Calculated properties

Within r²SCAN, AuPtBa3 [C2/m] is found to have an unscreened Drude plasma energy of 2.70 eV, an unscreened plasma energy (minimum over polarisation directions) of 2.59 eV, a lowest volume plasmon energy E_p of 2.37 eV, an extent of the optically clear region above the plasmon energy of 0.00 eV, a plasmonic quality factor −ε_1/ε_2 at 633 nm of 0.29 and an absorptance averaged over the solar spectrum in the opaque limit of 51 %.

CaMg2Ga2 [I4/mmm] was studied in r²SCAN, where its unscreened Drude plasma energy equals 5.28 eV, its unscreened plasma energy (minimum over polarisation directions) equals 5.03 eV, its lowest volume plasmon energy E_p equals 12.35 eV, its plasmonic quality factor −ε_1/ε_2 at 633 nm equals 0.81, its absorptance averaged over the solar spectrum in the opaque limit equals 38 % and its T_vis of a 10 nm film equals 32 %.

SnMgY [I4/mmm] was studied in r²SCAN, where its unscreened Drude plasma energy equals 3.08 eV, its unscreened plasma energy (minimum over polarisation directions) equals 2.10 eV, its lowest volume plasmon energy E_p equals 13.48 eV, its absorptance averaged over the solar spectrum in the opaque limit equals 51 %, its T_vis of a 10 nm film equals 28 % and its spectral extent of optical hyperbolicity equals 0.00 eV.

Y8P3NS3 [R-3m] was studied in r²SCAN, where its unscreened Drude plasma energy equals 3.07 eV, its unscreened plasma energy (minimum over polarisation directions) equals 2.98 eV, its lowest volume plasmon energy E_p equals 16.53 eV, its absorptance averaged over the solar spectrum in the opaque limit equals 56 %, its T_vis of a 10 nm film equals 70 % and its spectral extent of optical hyperbolicity equals 0.00 eV.

GaZnPd2La [I-4m2] was studied in r²SCAN, where its unscreened Drude plasma energy equals 5.46 eV, its unscreened plasma energy (minimum over polarisation directions) equals 3.85 eV, its lowest volume plasmon energy E_p equals 12.33 eV, its plasmonic quality factor −ε_1/ε_2 at 633 nm equals 0.82, its absorptance averaged over the solar spectrum in the opaque limit equals 33 % and its T_vis of a 10 nm film equals 38 %.

Zn4RuY5 [P4/mmm] was studied in r²SCAN, where its unscreened Drude plasma energy equals 3.95 eV, its unscreened plasma energy (minimum over polarisation directions) equals 3.60 eV, its lowest volume plasmon energy E_p equals 12.79 eV, its absorptance averaged over the solar spectrum in the opaque limit equals 46 %, its T_vis of a 10 nm film equals 28 % and its spectral extent of optical hyperbolicity equals 0.00 eV.

AgMg6La [R-3m] was studied in r²SCAN, where its unscreened Drude plasma energy equals 3.93 eV, its unscreened plasma energy (minimum over polarisation directions) equals 3.69 eV, its lowest volume plasmon energy E_p equals 10.70 eV, its plasmonic quality factor −ε_1/ε_2 at 633 nm equals 0.76, its absorptance averaged over the solar spectrum in the opaque limit equals 30 % and its T_vis of a 10 nm film equals 20 %.

C49 ZrSi2 was studied in r²SCAN, where its unscreened Drude plasma energy equals 3.73 eV, its unscreened plasma energy (minimum over polarisation directions) equals 2.64 eV, its lowest volume plasmon energy E_p equals 18.33 eV, its absorptance averaged over the solar spectrum in the opaque limit equals 46 %, its T_vis of a 10 nm film equals 18 % and its spectral extent of optical hyperbolicity equals 0.00 eV.

Within r²SCAN, Nb2TaScC4 [P2/m] is found to have an unscreened Drude plasma energy of 5.31 eV, an unscreened plasma energy (minimum over polarisation directions) of 5.12 eV, a lowest volume plasmon energy E_p of 22.35 eV, an absorptance averaged over the solar spectrum in the opaque limit of 47 %, a T_vis of a 10 nm film of 42 % and a spectral extent of optical hyperbolicity of 0.00 eV.

K3Os2P3 [P21/m] was studied in r²SCAN, where its unscreened Drude plasma energy equals 1.54 eV, its unscreened plasma energy (minimum over polarisation directions) equals 0.42 eV, its lowest volume plasmon energy E_p equals 6.22 eV, its absorptance averaged over the solar spectrum in the opaque limit equals 68 %, its T_vis of a 10 nm film equals 57 % and its spectral extent of optical hyperbolicity equals 0.00 eV.

BiAu2Mg [P4/mmm] was studied in r²SCAN, where its unscreened Drude plasma energy equals 6.73 eV, its unscreened plasma energy (minimum over polarisation directions) equals 6.46 eV, its lowest volume plasmon energy E_p equals 10.62 eV, its plasmonic quality factor −ε_1/ε_2 at 633 nm equals 0.40, its absorptance averaged over the solar spectrum in the opaque limit equals 32 % and its T_vis of a 10 nm film equals 16 %.

Within r²SCAN, ScMg8Pd6 [R-3] is found to have an unscreened Drude plasma energy of 4.61 eV, an unscreened plasma energy (minimum over polarisation directions) of 4.37 eV, a lowest volume plasmon energy E_p of 7.73 eV, a plasmonic quality factor −ε_1/ε_2 at 633 nm of 1.1, an absorptance averaged over the solar spectrum in the opaque limit of 28 % and a T_vis of a 10 nm film of 39 %.

GaRh2Li [Fm-3m] was studied in r²SCAN, where its unscreened Drude plasma energy equals 7.55 eV, its lowest volume plasmon energy E_p equals 17.76 eV, its plasmonic quality factor −ε_1/ε_2 at 633 nm equals 0.66, its absorptance averaged over the solar spectrum in the opaque limit equals 32 %, its T_vis of a 10 nm film equals 41 % and its avg. Im ε_inter for λ from 800 to 2500 nm equals 14.

Within r²SCAN, Ga3Rh2Sc3Ge [P-62m] is found to have an unscreened Drude plasma energy of 3.55 eV, an unscreened plasma energy (minimum over polarisation directions) of 3.37 eV, a lowest volume plasmon energy E_p of 14.84 eV, an absorptance averaged over the solar spectrum in the opaque limit of 43 %, a T_vis of a 10 nm film of 21 % and a spectral extent of optical hyperbolicity of 0.00 eV.

BaRhBiSb [P4/nmm] was studied in r2SCAN+rVV10, where its unscreened Drude plasma energy equals 4.93 eV, its unscreened plasma energy (minimum over polarisation directions) equals 1.04 eV, its lowest volume plasmon energy E_p equals 12.07 eV, its plasmonic quality factor −ε_1/ε_2 at 633 nm equals 0.49, its absorptance averaged over the solar spectrum in the opaque limit equals 43 % and its T_vis of a 10 nm film equals 48 %.

GaInCu2Pd2Zr2 [P-4m2] was studied in r²SCAN, where its unscreened Drude plasma energy equals 3.74 eV, its unscreened plasma energy (minimum over polarisation directions) equals 3.58 eV, its lowest volume plasmon energy E_p equals 13.64 eV, its plasmonic quality factor −ε_1/ε_2 at 633 nm equals 0.00, its absorptance averaged over the solar spectrum in the opaque limit equals 49 % and its T_vis of a 10 nm film equals 35 %.

Within r²SCAN, RbAu2Tl2 [C2/m] is found to have an unscreened Drude plasma energy of 3.79 eV, an unscreened plasma energy (minimum over polarisation directions) of 2.90 eV, a lowest volume plasmon energy E_p of 6.76 eV, a plasmonic quality factor −ε_1/ε_2 at 633 nm of 0.29, an absorptance averaged over the solar spectrum in the opaque limit of 45 % and a T_vis of a 10 nm film of 36 %.

Zn6Nd2Ge3 [P-62m] was studied in r²SCAN, where its unscreened Drude plasma energy equals 1.86 eV, its unscreened plasma energy (minimum over polarisation directions) equals 1.69 eV, its lowest volume plasmon energy E_p equals 14.35 eV, its absorptance averaged over the solar spectrum in the opaque limit equals 43 %, its T_vis of a 10 nm film equals 10 % and its spectral extent of optical hyperbolicity equals 0.00 eV.

Within r²SCAN, SnCu2Ba [R-3m] is found to have an unscreened Drude plasma energy of 4.22 eV, an unscreened plasma energy (minimum over polarisation directions) of 2.52 eV, a lowest volume plasmon energy E_p of 10.42 eV, a plasmonic quality factor −ε_1/ε_2 at 633 nm of 0.01, an absorptance averaged over the solar spectrum in the opaque limit of 48 % and a T_vis of a 10 nm film of 39 %.

Within r²SCAN, In3Pt2Mg [Pmc21] is found to have an unscreened Drude plasma energy of 4.09 eV, an unscreened plasma energy (minimum over polarisation directions) of 3.03 eV, a lowest volume plasmon energy E_p of 12.28 eV, a plasmonic quality factor −ε_1/ε_2 at 633 nm of 0.37, an absorptance averaged over the solar spectrum in the opaque limit of 33 % and a T_vis of a 10 nm film of 23 %.

Ba2Rh2Sn2N [C2/m] was studied in r²SCAN, where its unscreened Drude plasma energy equals 3.80 eV, its unscreened plasma energy (minimum over polarisation directions) equals 2.25 eV, its lowest volume plasmon energy E_p equals 11.19 eV, its plasmonic quality factor −ε_1/ε_2 at 633 nm equals 0.00, its absorptance averaged over the solar spectrum in the opaque limit equals 51 % and its T_vis of a 10 nm film equals 42 %.

Ga8RhSc2 [P4/mmm] was studied in r²SCAN, where its unscreened Drude plasma energy equals 5.21 eV, its unscreened plasma energy (minimum over polarisation directions) equals 4.12 eV, its lowest volume plasmon energy E_p equals 14.76 eV, its plasmonic quality factor −ε_1/ε_2 at 633 nm equals 0.07, its absorptance averaged over the solar spectrum in the opaque limit equals 36 % and its T_vis of a 10 nm film equals 15 %.

Within r²SCAN, ZnHf2N [P63/mmc] is found to have an unscreened Drude plasma energy of 3.95 eV, an unscreened plasma energy (minimum over polarisation directions) of 2.87 eV, a lowest volume plasmon energy E_p of 15.54 eV, an absorptance averaged over the solar spectrum in the opaque limit of 45 %, a T_vis of a 10 nm film of 26 % and a spectral extent of optical hyperbolicity of 0.00 eV.

WRu3 [I4/mmm] was studied in r²SCAN, where its unscreened Drude plasma energy equals 6.71 eV, its unscreened plasma energy (minimum over polarisation directions) equals 6.52 eV, its lowest volume plasmon energy E_p equals 10.27 eV, its plasmonic quality factor −ε_1/ε_2 at 633 nm equals 0.29, its absorptance averaged over the solar spectrum in the opaque limit equals 28 % and its T_vis of a 10 nm film equals 10 %.